Computed values

compound; space group; system; functional; remark; result
W4Mo; -; (100) film, about 13 Å thick ({211} on the underlying cubic axes), with Nb for the outermost W; DFT-PBEsol; -; "average nearest-neighbor distance 2.664 angstrom; thickness excluding van der Waals radii 11.39 angstrom; shortest interatomic distance between a substituted site and the remainder of the film 2.588 angstrom"
AgAl₃Cu₂; P2/m, No. 10; (110)-oriented surface, 7.1 Å film; DFT-r2SCAN; -; "average nearest-neighbor distance 2.460 angstrom; slab thickness between the outermost nuclei 5.363 angstrom; shortest interatomic distance d_min 2.403 angstrom"
InS; R3m, No. 160; sheet, 1 layer; PBE+D3(BJ); -; "average nearest-neighbor distance 2.537 angstrom; thickness excluding van der Waals radii 5.191 angstrom; cell length a 3.875 angstrom"
wurtzite CuCl; P63mc; (10-10) surface, 13.2 Å film; DFT-r2SCAN; doubtful: the cells may differ in a second way, such as a distortion that only some of them made, so their differences needn't come from the stated change; "average nearest-neighbor distance 2.264 angstrom; slab thickness between the outermost nuclei 11.06 angstrom; shortest interatomic distance d_min 2.237 angstrom"